First-principles data

We ran TM on a neutral V$_{Na}$ center in orthorhombic I$_{3}$K$_{2}$Na (Immm) (30-atom host supercell) and found that its calculated widest gap near the Fermi level is 3.985 eV and its calculated gap between filled and empty levels is 0.000 eV.
When a neutral Cu interstitial in CdHg2S2Se (C2) (24-atom cell) is calculated with SCAN, the calculated widest gap near the Fermi level is 0.663 eV and the calculated gap between filled and empty levels is 0.000 eV.
When a Sb$_{Sc}$ center (site 1 of 2) in rhombohedral O$_{6}$ScY$_{3}$ (R$\bar{3}$) (1/4 substitution) is calculated with r2SCAN+rVV10, the calculated widest gap near the Fermi level is 2.853 eV and the calculated gap between filled and empty levels is 2.853 eV.
When tetragonal AsNbO$_{5}$ (P4/n) is calculated with HISS, the calculated widest gap near the Fermi level is 6.254 eV and the calculated gap between filled and empty levels is 6.254 eV.
We ran HSE06 hybrid DFT on Au substituting for Mg in MgLa2SiO6 (I4/m) (1 in 4) (remark: doubtful) and found that its calculated widest gap near the Fermi level is 2.342 eV.
We ran HSE06 hybrid DFT on a neutral O$_{i}$ center in trigonal GeIKO$_{6}$ (P312) (27-atom host supercell) and found that its calculated widest gap near the Fermi level is 3.592 eV and its calculated gap between filled and empty levels is 3.592 eV.
We ran HSE06 hybrid DFT on MgSc2GeO6 (R3) and found that its calculated widest gap near the Fermi level is 6.284 eV and its calculated gap between filled and empty levels is 6.284 eV.
We ran HSE12s on a neutral In vacancy (site 5 of 6) in ScIn6GaN8 (Pm) (32-atom cell) and found that its calculated widest gap near the Fermi level is 1.106 eV, its calculated gap between filled and empty levels is 1.106 eV, its net spin moment of the cell is 3 μB and its largest spin moment on one atom is 0.772 μB.
Measurements on undoped InP (sphalerite, F-43m) find a band gap of 1.35 eV (at Γ). We ran HSE06 hybrid DFT on a Co$_{In}$ center in zinc-blende InP (1/16 substitution) (remark: doubtful) and found that its calculated widest gap near the Fermi level is 1.244 eV and its net spin moment of the cell is 2 μB.
We ran SOGGA on a neutral V$_{O}$ center in monoclinic BrFeO (P2/c) (24-atom host supercell) and found that its calculated widest gap near the Fermi level is 0.363 eV and its calculated gap between filled and empty levels is 0.000 eV.
When W3Se2Te4 (P3m1) is calculated with DD-RSH-CAM, the calculated widest gap near the Fermi level is 0.580 eV and the calculated gap between filled and empty levels is 0.580 eV.
When a S$_{Se}$ center in monoclinic GaKSe$_{2}$ (C2/c) (1/16 substitution) is calculated with HSE06 hybrid DFT, the calculated widest gap near the Fermi level is 3.414 eV and the calculated gap between filled and empty levels is 3.414 eV.